DFT results

When the (11-2) facet of AgIn(SeO4)2 (C2/m) is calculated with r2SCAN, the surface energy is 0.49 J/m2.

When WHg7As16 (P1) is calculated with r²SCAN+rVV10, the density is 7.63 g/cm³, the energy above competing phases is 207 meV/atom, the cohesive energy is 2.41 eV/atom and the states at Fermi level is 0.22 per eV per atom.

When BaB2O4 (Pbcn) is calculated with r2SCAN, the formation energy is -2.88 eV/atom.

We ran PBEsol on Heusler MgNi2In (Fm-3m) and found that its bulk modulus is 123 GPa.

When the (120) facet of Sc3Zr4N8 (P-1) is calculated with r2SCAN, the surface energy is 1.34 J/m2.

We ran HSE06 on Mg2GeSiN4 (Pmn21) and found that its electronic permittivity is 4.26, its lowest optical vibration at Γ is 169 cm⁻¹ and its highest vibration at Γ, with the longitudinal shift is 973 cm⁻¹.

We ran RPBE on YMg10Ag2 (Fmmm) and found that its adsorption energy of H by RPBE is -0.203 eV, its adsorption energy of CO by RPBE is -0.90 eV and its adsorption energy of H less that of CO by RPBE is 0.70 eV.

We ran r2SCAN on the (101) facet of Ba2CoO4 (Pnma) and found that its adsorption energy of whole H2 in r2SCAN is -0.10 eV.

When V6O13 (C2) is calculated with HSE06, the computed band gap is 1.78 eV. As measured, V6O13 (phase not stated) has a band gap of 0.12 eV (100 K, insulating phase, approximate, angle-integrated photoemission gap, soft X-ray photoemission).

When the (111) facet of Cr23C6-type Ni23B6 is calculated with r2SCAN, the surface energy is 2.28 J/m2.

We ran r2SCAN on the (110) facet of Pt7Sn (Fm-3m) and found that its surface energy is 1.72 J/m2.

When AlTeI (Pnma) is calculated with HSE06, the computed least direct gap is 3.02 eV.